| Crystal | Symmetry | System | Functional | Calculated bandgap [eV] |
|---|---|---|---|---|
| GaIn3Sb2PAs | Pm | - | HSE06 | 0.16 |
| MgZn2Te3 | Cmc21 | (110) surface, 12.8 Å film | HSE06 | 2.89 |
| ordered MoSe0.25S0.5Te1.25 | Cm | - | rev-vdW-DF2 | 0.29 |
| Al8Si (101) surface | I4/mmm | thickness t = 3.6 Å | PBEsol | 0.00 |